{"compound": "V5Ge3", "space_group": "I4/mcm", "method": "rVV10", "net magnetic moment [μB/atom]": 0.00}
{"compound": "HfRh3", "space_group": "Pm-3m", "method": "AM05", "net magnetic moment [μB/atom]": 0.00}
{"compound": "calcite-type CNiO3", "method": "PBE+U", "remark": "in its own antiferromagnetic order", "net magnetic moment [μB/atom]": 0.00}
{"compound": "red bronze KMo3O9", "space_group": "C2/m, monoclinic", "method": "B3LYP", "net magnetic moment [μB/atom]": 0.00}
{"compound": "hexagonal Mn5Si3", "space_group": "P63/mcm", "method": "PBE0", "net magnetic moment [μB/atom]": 1.99}
{"compound": "A15 Cr3Si", "method": "r²SCAN+D4", "remark": "in its own antiferromagnetic order", "net magnetic moment [μB/atom]": 0.00}
{"compound": "Heusler GaNi2Ti", "method": "BEEF-vdW", "net magnetic moment [μB/atom]": 0.00}
{"compound": "EuGeKS4", "space_group": "P2_1, monoclinic", "method": "r²SCAN+D3", "net magnetic moment [μB/atom]": 0.86}